When monoclinic O3Pb2Tl2 (space group C2/c) is calculated with r2SCAN, the ΔE_f is -1.0 eV/atom.

We ran PBEsol on rock-salt YTe (space group Fm-3m) and found that its density is 6.40 g/cm³ and its D(E_F) is 0.57 per eV per atom.

We ran r2SCAN+rVV10, from the Fermi surface on rhombohedral Au3Sn2 (space group R-3m) and found that its average plasma frequency ω_p is 8.20 eV.

We ran HSE06 on trigonal BCu2NdS4 (space group P3121) (remark: 4f levels left out) and found that its calculated VBM–CBM gap is 2.0 eV.

When rhombohedral Ag3Au3Nb2Te8 (space group R3m) is calculated with r2SCAN+rVV10, the atomic volume is 31 Å3/atom.

When tetragonal AgAlSe4Zn2 (space group I-42m) is calculated with r2SCAN, the density is 5.10 g/cm³, the energy above the lowest-energy combination of other phases is 10 meV per atom and the cohesive energy (E_coh) is 3.22 eV/atom.

When a (10-13) slab of trigonal ordered RbNaSnSbBr0.5Cl0.5 (space group P-3m1) is calculated with r2SCAN+rVV10 (remark: may be polar), the γ_surf is 0.4 J m-2.

We ran r2SCAN on monoclinic AsCuSeTe (space group P21/m) and found that its magnetic moment is 0.0 μB/atom.

When tetragonal BeO4W (space group I41/amd) (temperature: 300) is calculated with r2SCAN+U, the lattice thermal conductivity along the most conductive direction at 300 K (BTE, r2SCAN+U) is 24.27 W/(m·K), the average lattice thermal conductivity of the isotopically pure crystal at 300 K (BTE, r2SCAN+U) is 23.07 W/(m·K), the 4-phonon to total scattering rate ratio τ_4ph⁻¹/τ_tot⁻¹ for heat-carrying modes (phonon BTE, r2SCAN+U, 300 K) is 2.0 %, the mean free path at which the normalized cumulative κ_ph reaches 0.5 at 300 K in r²SCAN+U BTE calculations is 89.8 nm, the κ_L along a at 300 K (BTE, r2SCAN+U) is 24.27 W/(m·K) and the r2SCAN+U phonon thermal conductivity in the b direction at 300 K from the Boltzmann transport equation is 24.27 W/(m·K).

When Sr2HgWO6 (space group P21/c) is calculated with SCAN, the atomic volume is 14 Å3/atom.

When tetragonal BiLiS4Si (space group P4/nbm) (wavelength: 355, thickness: 2000, diameter: 80, bias: 5, gap: HSE06, bands: semilocal) is calculated with HSE06, with r2SCAN's spin-orbit correction, the calculated energy gap of the photodiode's absorbing layer is 1.63 eV.

We ran r2SCAN on tetragonal BeSe4Zn3 (space group P-4m2) and found that its magnetic moment is 0.0 μB/atom.

We ran HSEsol on YTa2O5N (space group Pna21) and found that its magnetic moment is 0.0 μB/atom.

When monoclinic O6Sr2TaTm (space group P21/c) is calculated with r2SCAN, the ΔE_f is -3.5 eV/atom.

When the (112) surface of Ti2Co2SnSe (space group P-4m2) (no spin) is calculated with r2SCAN, the γ_surf is 1.8 J m-2.

When monoclinic O21Sc4Si6Y2 (space group C2/m) is calculated with r2SCAN, the α_V/3 at 300 K (r2SCAN, full QHA) is 2.4 ppm/K, the fraction of the positive contribution to thermal expansion canceled by modes with negative Grüneisen parameters at 300 K (r2SCAN) is 34 %, the minimum eigenvalue of the thermal expansion tensor at T = 300 K calculated with r2SCAN is 0.4 ppm/K and the maximum directional CTE α_max (r2SCAN, 300 K) is 3.6 ppm/K.